Simulation summary

[DFT (PBEsol)] cubic Si [Fd-3m, no. 227], uniaxial tension along [111] superimposed on a constant hydrostatic tensile stress of 2 GPa, other stress components relaxed, stress and strain relative to the hydrostatic state (remark: not checked against measurements): ideal tensile strength (first maximum of the true stress) = 18.1 GPa, engineering strain at the peak of the tensile stress–strain curve = 17.5 %
[r2SCAN meta-GGA] Mn at the Mo(001)/TiN(001) coincidence interface, most energetically favourable site, 1 impurity atom per 0.79 nm², cell matching 8:9, misorientation 45°, strain on TiN -0.7%/-0.7% (remark: an idealized interface, with no sites tried inside the TiN): shortest Mn-Ti distance from the solute = 2.49 Å, shortest Mn-Mo distance from the solute = 2.58 Å, Bader partial charge of the Mn impurity atom = -0.28 e, Hirshfeld magnetic moment of the Mn solute = 2.69 μB, Voronoi polyhedral volume of the Mn solute atom = 14.7 Å3
[r2SCAN-D4//ωB97X-D3(BJ)] gas-phase ion-pair formation e⁻ + Zn(allyl)Me → ZnMe⁺ + allyl⁻ + e⁻ (remark: not checked against measurements): reaction threshold energy from thermochemistry at 0 K = 9.30 eV
[DD-PBE0 on HSE06 geometries] monoclinic InGaZnO4 [P2/m, no. 10], Va_{Zn}–Al_{Zn} pair, row-wise ordering of Ga and Zn, pseudo-C1 defect with charge q = 0 and electron spin S = 1/2 (remark: this charge is never the stable one): spin population summed over all Al atoms = 0.00 electrons, spin population summed over all Ga atoms = -0.02 electrons, spin population summed over all In atoms = 0.00 electrons, spin population summed over all O atoms = 1.01 electrons, spin population summed over all Zn atoms = 0.01 electrons
[PBEsol (partly with r2SCAN force constants) + T-matrix and Boltzmann transport] 4H-SiC, Ag_{Si}, 4H polytype, 1×10²⁰ cm⁻³ neutral defects on hexagonal Si sites, 3 unpaired electrons each, within the RTA at 300 K (remark: the same calculation in r2SCAN missed its lab check; leaves out scattering by the defect's spin or reorientation; from a small supercell, whose images affect the defect strongly): cut-off frequency below which phonon modes account for 50% of the lattice heat conduction = 2.6 THz, phonon MFP Λ at κ_cum/κ_L = 50% = 350 nm
[PBE0-D3(BJ)//ωB97X-D3(BJ)] the gas-phase dissociative electron attachment e⁻ + SiFBrI → SiBrI + F⁻ (remark: not checked against measurements): reaction threshold energy from thermochemistry at 0 K = 1.44 eV
[LDA + Landauer transport] the (11-27)[1-100] symmetric tilt grain boundary in hcp Ti (remark: the same calculation in r2SCAN missed its lab check; a lower structure may exist; may depend on the cell's size; its magnetic state is unsure): RA_↑ = 6.55 fΩ m², spin-down channel area-specific resistance = 6.55 fΩ m²
[r2SCAN meta-GGA] ZrO2 (polar orthorhombic Pca2₁) doped with Er on 6.25% of the cation sublattice and charge-balanced by vacancies on 1.56% of O sites, zero external stress, one Zr30Er2O63 SQS supercell, one domain, index 1 for the long axis and 3 for the polar axis, pointing along P relative to fluorite (remark: not checked against measurements): piezoelectric tensor component e33 = -1.29 C/m2, piezoelectric tensor component e31 = -1.50 C/m2, piezoelectric tensor component e32 = -1.74 C/m2, piezoelectric tensor component e15 = -0.22 C/m2, piezoelectric tensor component e24 = 0.71 C/m2
[r2SCAN meta-GGA] gallium zinc oxide (amorphous, 1 Ga per 2 Zn), O atom (bonded to 1 Ga and 2 Zn; 3.99 Å from the defect) at interstitial H (charge +1; as a hydroxyl; nearest metals Zn at 2.3 Å, Ga at 2.4 Å, Ga at 2.8 Å, Zn at 3.0 Å and Zn at 3.1 Å) (remark: not checked against measurements; a learned potential made the glass; includes a lasting rearrangement of the glass; without the cell's charged background, about 0.2 eV higher per unit of positive charge; with the core hole its sign may differ): initial-state oxygen 1s core-electron binding energy minus its mean value in the film without defects = -0.01 eV, initial-state O 1s core-level shift (CLS) from the same atom's binding energy in the pristine structure = 0.03 eV
[optB88-vdW//r2SCAN+rVV10] bare ruthenium(0001), reaction Ru(chd)(CO)3 → Ru(chd)(CO)2* + CO* (Ru(chd)(CO)3 = tricarbonyl(1,3-cyclohexadiene)ruthenium) at a full inhibitor layer of ethanol (bound by EtOH → C2H5O* + ½ H2; 5.7 per nm²), 1.57 nm² supercell (remark: not checked against measurements; the inhibitors move aside, over an unknown barrier; the top may be a constrained point on the way into the layer): saddle-point energy relative to the isolated reactants = 0.24 eV, change in transition-state energy due to the inhibitor (inhibited − uninhibited, most favorable site on each) = 3.47 eV
[CCSD(T)//ωB97X-D3(BJ)] the gas-phase ion-pair formation e⁻ + SiOCl(OH) → SiCl(OH)⁺ + O⁻ + e⁻ (remark: not checked against measurements): reaction threshold energy from thermochemistry at 0 K = 13.59 eV
[r2SCAN+rVV10//rev-vdW-DF2] splitting of CH3NH* into CH3* + NH* on the mixed nickel/silicon-terminated NiSi(111) surface (remark: not checked against measurements): reaction energy with each species adsorbed separately = -1.08 eV
[r2SCAN+rVV10] low-cristobalite SiO2(101) carrying 4.9 single silanol (≡Si–OH) sites per nm², etch step (*O)3HfF + H2O(g) → (*O)2HfF(OH)···*OH (H2O adding across the Hf-O back bond; Hf in place of the reacting Si atom), 1.63 nm² surface cell: Hf-O distance at the transition state (a bond that the reaction forms) = 2.10 Å, O-H distance at the transition state (a bond that the reaction forms) = 1.15 Å, scissile O–H bond length in the transition structure = 1.28 Å, lower bound on the wavenumber of the unstable (imaginary) mode at the TS = 710 cm⁻¹
[HSE06 hybrid DFT] V_O + H near the interface of a-Al2O3 on a-In3GaZn2O8, depth in a-Al2O3 = 1.3 Å, relative to interface 1 (remark: one site in one model; a nearby site is lower; a lower state of another sort isn't counted; a lower structure may be missing; the passivant doesn't stay bonded at the defect; includes a wider rearrangement of the stack; its depth differs with its charge; not checked against measurements): energy gain on capture of a free H atom (positive if bound), Fermi level at the a-In3GaZn2O8 valence band maximum = 6.10 eV, detachment energy of hydrogen as a free atom when the Fermi level lies at midgap of amorphous In3GaZn2O8 = 4.97 eV, energy released on binding a free H atom, with the Fermi level at the conduction-band minimum of amorphous In3GaZn2O8 = 3.84 eV
[r2SCAN+rVV10] α-phase Al2O3(0001) surface after hydroxylation, with an areal density of bridging OH of 15.3 nm⁻², reaction O-AlCl2* + H2O → O-AlCl(OH)* + HCl (co-reactant's ligand exchange; following O-H* + AlCl3 → O-AlCl2* + HCl; the grafted Al is bonded to one O and two OH of the surface), 1.37 nm² surface cell (remark: the saddle covers only part of the step): ZPE shift of the forward reaction barrier, from the adsorbed state = -0.04 eV, ZPE correction to the transition state energy, referenced to the separated reactants = 0.08 eV
[binary-encounter-Bethe (BEB) theory on Hartree-Fock orbitals with an ωB97M-V threshold] gaseous YBr2(NH2), name: amidodibromoyttrium (remark: not checked against measurements; Hartree-Fock's electronic state may differ from DFT's): peak electron-impact TICS = 14.7 Å², incident electron energy at maximum ionization cross section = 65 eV
[HSE06 hybrid DFT] Si vacancy near the interface of SiO2 on 4H-SiC(11-20), 5.3 Å into the 4H-SiC from interface 2, at a site bonded to 4 C, Fermi level at the VBM of 4H-SiC, against Si (remark: one site in one model; the defect moves or rebonds away from this site; not checked against measurements): E_form(q = +2) = 4.14 eV, E_form(q = +1) = 5.40 eV, E_form(q = 0) = 7.33 eV
[HSE06 (partly with r2SCAN force constants) + T-matrix and Boltzmann transport] zinc-blende InP [F-43m], Fe on In's site, neutral, 5 unpaired electrons (remark: the same calculation in r2SCAN missed its lab check; leaves out scattering by the defect's spin or reorientation): concentration of defects at which the phonon thermal conductivity at 300 K falls by 10% = 1.1e+19 cm⁻³, concentration of defects at which the phonon thermal conductivity at 300 K falls by 50% = 1.4e+20 cm⁻³
[rev-vdW-DF2] cyclic surface species cyclo[CCCH2CHCHCCHCH] on the mixed aluminum/iridium-terminated IrAl(110) face: total net Bader charge summed over the adsorbate atoms = -1.02 e, adsorbate-induced work function change, one adsorbate per 1.02 nm² = -1.02 eV, highest-frequency harmonic mode of the adsorbate = 3057 cm⁻¹
[RPBE//rev-vdW-DF2] NH2 adsorbate layer on the Al-terminated (110) surface of γ-TiAl, surface cell area 1.37 nm² (remark: not checked against measurements; the surface itself rearranges): mean formation energy per adsorbate at 5.8 per nm², against NH3(g) and H2(g) = -0.41 eV, mean formation energy per adsorbate at 8.8 per nm², against NH3(g) and H2(g) = -0.29 eV
[rev-vdW-DF2] NbSi2(10-12) slab with one Ti atom substituted at the Nb site 3.3 Å below its Si-terminated surface (remark: this method missed its lab check on pure metals): E_sub (Ti replacing Nb, solid Ti and Nb as references) = -0.06 eV, segregation energy E_seg with respect to the same type of site at a depth of 4.1 Å (negative if this site is favoured) = -0.10 eV
[scalar-relativistic Hartree-Fock] pair of neutral Tc and Pd atoms in vacuum, lowest electronic state found, head-on collision, vs. center-of-mass energy (remark: not checked against measurements): distance of closest approach at 1 eV = 2.097 Å, distance of closest approach at 3 eV = 1.943 Å, distance of closest approach at 10 eV = 1.697 Å, distance of closest approach at 30 eV = 1.418 Å, distance of closest approach at 100 eV = 1.143 Å, distance of closest approach at 300 eV = 0.916 Å
[rev-vdW-DF2//r2SCAN+rVV10] bulk Co [P63/mmc], etch reaction Co(s) + 2 CH3COOH(g) → Co(CH3COO)2(g) + H2(g) (remark: only r2SCAN+rVV10 has a lab check's verdict; another spin state is close in energy): overall ΔE per removed atom = 1.91 eV
[ωB97M-V//ωB97X-D3(BJ)] gaseous ScCl3, name: scandium trichloride: contribution of scandium 3d atomic orbitals to the molecular orbital holding the excess electron in the relaxed anion = 58 %, contribution of scandium 4s atomic orbitals to the molecular orbital holding the excess electron in the relaxed anion = 24 %, proportion of the additional electron's orbital in the relaxed negative ion not described by the free atoms' occupied shells = 17 %, r_rms of the extra electron's orbital in the relaxed anion = 1.5 Å
[r2SCAN+rVV10] HfO2(-111) (monoclinic phase, bare surface), ligand transfer O* + BF3 → O-BF2* + F*, which hands F to a top Hf atom (originally bonded to 6 O), 1.31 nm² surface cell (remark: not checked against measurements; a higher saddle may lie on the way; the saddle covers only a later part of the step; the saddle covers only part of the step): activation barrier in the reverse direction = 0.02 eV
[ωB97M-V//r2SCAN+rVV10] RuO4 adsorbed on a free monolayer of MoS2, coverage 0.72 per nm², intact (remark: not checked against measurements): binding energy to the surface (negative if bound) = -0.39 eV
[scalar-relativistic r2SCAN] pair of neutral S and La atoms in vacuum, energetically lowest electronic state obtained: energy separation of the two lowest-lying electronic configurations found at an internuclear distance of 0.3 Å = 0.20 eV, energy separation of the two lowest-lying electronic configurations found at an internuclear distance of 0.35 Å = 0.66 eV, energy separation of the two lowest-lying electronic configurations found at an internuclear distance of 0.9 Å = 0.56 eV, energy separation of the two lowest-lying electronic configurations found at an internuclear distance of 1 Å = 0.16 eV, energy separation of the two lowest-lying electronic configurations found at an internuclear distance of 1.1 Å = 0.17 eV, energy separation of the two lowest-lying electronic configurations found at an internuclear distance of 1.2 Å = 0.62 eV
[r2SCAN+rVV10] HfO2 (polar orthorhombic Pca2₁) doped with Sr on 3.12% of the cation sublattice and charge-balanced by vacancies on 1.56% of O sites, ε_xx = ε_yy = 0% referred to the polar phase's (001) plane, this phase's own lowest-energy orientation, one SQS realization, Hf31SrO63 (remark: not checked against measurements): shortest pseudocubic lattice parameter = 5.022 Å, intermediate pseudocubic lattice parameter = 5.067 Å, long-axis lattice parameter of the pseudocubic cell = 5.243 Å
[ωB97X-D3(BJ)] reactant-side complex (gas-phase protolysis, InF3 + HCOOH → In(HCOO)F2 + HF), calculated as a singlet: In-F internuclear distance for the bond broken in going from reactants to products = 2.02 Å, Mayer bond index of the In-F bond that the reaction cleaves = 0.60, H-O internuclear distance for the bond broken in going from reactants to products = 1.03 Å, Mayer bond index of the H-O bond that the reaction cleaves = 0.81, separation of the indium and oxygen atoms between which the reaction forms a bond = 2.17 Å, In-O MBO (bond formed on reaction) = 0.41
[PBEsol ΔSCF on r2SCAN+rVV10 geometries] hydroxylated m-ZrO2(-111) slab with 4.5 bridge-bonded OH per nm² of surface, C atom (in C9H24HfN3; bonded to 3 H and C; one of 3 alike) of the adsorbed product of the step O-H* + Hf(NEtMe)4 → O-Hf(NEtMe)3* + HNEtMe, coverage 0.75 × 10¹⁴ cm⁻² (remark: not checked against measurements; the product may have lower forms): carbon 1s core-electron binding energy shift (ΔCEBE) from the C site with 3 H and one C as bonded neighbours in an isolated TEMAH molecule = -0.55 eV
[r2SCAN meta-GGA] amorphous In-Ga-Zn oxide (In:Ga:Zn = 1:3:2), Zn atom (bonded to 4 O at 1.89 to 2.14 Å), defect-free, quenched sample 4 (remark: such values missed their lab check; a learned potential made the glass): ⁶⁷Zn NMR quadrupolar coupling parameter C_Q = -32.3 MHz, quadrupolar asymmetry parameter η_Q = 0.50
[r2SCAN-D4//ωB97X-D3(BJ)] pre-reaction complex of the gas-phase reaction MoOCl4 + C6H5OH → MoO(OC6H5)Cl3 + HCl, singlet; second reactant: a molecular model of a phenolic hydroxyl; surface modeled: an oxidised carbon mask, or a resist (remark: not checked against measurements): H_rel (298 K, separated reactants as zero) = -46.3 kJ/mol